Simulation summary

formula  case  functional  remark  lowest principal elastic dipole moment at charge 0 (positive sign: defect expands the lattice) [eV]  intermediate eigenvalue of the elastic dipole tensor in charge state 0 (positive for lattice expansion) [eV]  maximum eigenvalue of the elastic dipole tensor P_ij for q = 0 (positive = expansive) [eV]
beta-Ga2O3  F(O)-Be(Ga) associate, lowest-energy structure taken separately for each charge  HSE06  not checked against measurements  -10.4  -7.8  -0.8